Computed values

## cubic ScNi$_{5}$ (F-43m, no. 216), under biaxial strain of +1.6% in the (111) plane
HSE06 results
remark: without LO-TO splitting
top zone-centre optical mode: 386 cm-1

## Ar (Pm-3n)
LDA results
remark: without LO-TO splitting
top zone-centre optical mode: 141 cm-1

## trigonal Sn$_{4}$Ge$_{2}$SeTe$_{5}$ (P3m1, no. 156)
PET-OMat-S (machine-learned potential) results
remark: without LO-TO splitting
top zone-centre optical mode: 160 cm-1

## Nb9Fe2Ru (C2/m), +2% biaxial strain in the (001) plane
SevenNet-0 (machine-learned potential) results
remark: without LO-TO splitting
top zone-centre optical mode: 193 cm-1

## rhombohedral AlB$_{4}$N$_{3}$P$_{2}$ (R3m, no. 160)
PBEsol results
remark: without LO-TO splitting
top zone-centre optical mode: 1095 cm-1

## GePtO4 (P2/m)
MACE-MPA-0 (machine-learned potential) results
remark: doubtful; without LO-TO splitting
top zone-centre optical mode: 682 cm-1

## monoclinic ordered Ga$_{0.6}$In$_{0.4}$As$_{0.8}$Sb$_{0.2}$ (Cm, no. 8)
r²SCAN results
remark: without LO-TO splitting
top zone-centre optical mode: 252 cm-1

## tetragonal PdIn$_{2}$ (I4/mcm, no. 140)
PBEsol results
remark: without LO-TO splitting
top zone-centre optical mode: 208 cm-1

## rhombohedral ordered In$_{0.2}$Al$_{0.8}$P (R3m, no. 160), at 3 GPa
r²SCAN results
remark: without LO-TO splitting
top zone-centre optical mode: 493 cm-1

## In3PBi2 (P3m1)
LDA results
remark: without LO-TO splitting
top zone-centre optical mode: 287 cm-1

## TiCu4Al (Cmmm)
MACE-MPA-0 (machine-learned potential) results
remark: without LO-TO splitting
top zone-centre optical mode: 300 cm-1

## rhombohedral Be$_{2}$Zn$_{3}$SSe$_{4}$ (R3m, no. 160)
r²SCAN results
remark: without LO-TO splitting
top zone-centre optical mode: 549 cm-1

## monoclinic Ca$_{3}$Ta$_{2}$O$_{8}$ (C2/m, no. 12), same cell size and shape as Ca$_{3}$V$_{2}$O$_{8}$
r2SCAN+D3(BJ)-ATM results
remark: without LO-TO splitting
top zone-centre optical mode: 992 cm-1

## tetragonal MgLuNO (P4/mmm, no. 123)
r²SCAN results
remark: without LO-TO splitting
top zone-centre optical mode: 545 cm-1

## orthorhombic CoAuIn (Imma, no. 74)
r²SCAN results
remark: without LO-TO splitting
top zone-centre optical mode: 261 cm-1

## trigonal Al$_{6}$PSb$_{5}$ (P3m1, no. 156)
PET-MAD-S 1.6 (machine-learned potential) results
remark: without LO-TO splitting
top zone-centre optical mode: 410 cm-1

## MgCdZn2O4 (I-4m2)
LDA results
remark: without LO-TO splitting
top zone-centre optical mode: 552 cm-1

## wolframite-type MgMoO$_{4}$ (P2/c, no. 13), under biaxial strain of -3.6% in the (001) plane
PBEsol results
remark: without LO-TO splitting
top zone-centre optical mode: 919 cm-1

## trigonal Sn$_{4}$Si$_{3}$C (P3m1, no. 156), under biaxial strain of +0.75% in the (0001) plane
MACE-MPA-0 (machine-learned potential) results
remark: without LO-TO splitting
top zone-centre optical mode: 453 cm-1

## orthorhombic AlAuOSe (Cmme, no. 67)
PBEsol results
remark: without LO-TO splitting
top zone-centre optical mode: 554 cm-1

## TiSnPtSe6 (P3m1), +1.2% biaxial strain in the (0001) plane
r2SCAN+D3(BJ) results
remark: without LO-TO splitting
top zone-centre optical mode: 270 cm-1

## tetragonal La$_{4}$SnPb$_{3}$O$_{4}$ (I4mm, no. 107)
r²SCAN results
remark: without LO-TO splitting
top zone-centre optical mode: 499 cm-1

## ZrNbRu (I4mm), on the lattice of TaNbRu
HSE06 results
remark: without LO-TO splitting
top zone-centre optical mode: 306 cm-1

## trigonal K2ThBr6 (P-31m), +2% uniaxial strain along [11-20], other dimensions held
rVV10 results
remark: without LO-TO splitting
top zone-centre optical mode: 169 cm-1

## monoclinic NaGaAs (C2/m, no. 12), at 6 GPa
PET-MAD-S 1.6 (machine-learned potential) results
remark: without LO-TO splitting
top zone-centre optical mode: 291 cm-1

## hexagonal Ta$_{4}$ZnAlN$_{2}$ (P-6m2, no. 187)
PBEsol results
remark: without LO-TO splitting
top zone-centre optical mode: 611 cm-1

## SrPbMg2O2S2 (P3m1)
r2SCAN+rVV10 results
remark: without LO-TO splitting
top zone-centre optical mode: 648 cm-1

## orthorhombic Li$_{3}$CoO$_{4}$ (Cmmm, no. 65), same cell size and shape as Li$_{3}$IrO$_{4}$
PBEsol results
remark: without LO-TO splitting
top zone-centre optical mode: 651 cm-1

## tetragonal YNbGe (P4/nmm, no. 129)
r²SCAN results
remark: without LO-TO splitting
top zone-centre optical mode: 245 cm-1

## hexagonal V$_{2}$CPb (P6$_{3}$/mmc, no. 194), same cell size and shape as V$_{2}$CSn
HSE06 results
remark: without LO-TO splitting
top zone-centre optical mode: 735 cm-1

## rhombohedral Ag$_{2}$PtF$_{6}$ (R-3, no. 148), shear strain of +1.5% between the [1-100] and [0001] directions
PBEsol results
remark: without LO-TO splitting
top zone-centre optical mode: 555 cm-1

## AuBiOTe (P4/nmm), on the lattice of AgBiOTe
r²SCAN results
remark: without LO-TO splitting
top zone-centre optical mode: 350 cm-1